Calculated properties

HSE06 hybrid DFT run on C dangling bond (backed by three C, a C on a Si site of the top layer) with added SH near the interface of SiO2 on the polar faces of 4H-SiC (model 4), in the 4H-SiC, 1.1 Å away from interface 1 with SiO2, Si face (0001) (remark: one site in one model; the site was built around H, so may be tight; a lower structure may be missing; its depth differs with its charge; not checked against measurements) finished: binding energy (positive if bound) relative to a free SH radical, charge +1 before and after = 0.14 eV, binding energy (positive if bound) relative to a free SH radical, charge 0 before and after = 1.74 eV, binding energy (positive if bound) relative to a free SH radical (Fermi level at the VBM of 4H-SiC) = 0.26 eV, binding energy (positive if bound) relative to a free SH radical (Fermi level at mid-gap of 4H-SiC) = 1.74 eV, binding energy (positive if bound) relative to a free SH radical (Fermi level at the CBM of 4H-SiC) = 1.74 eV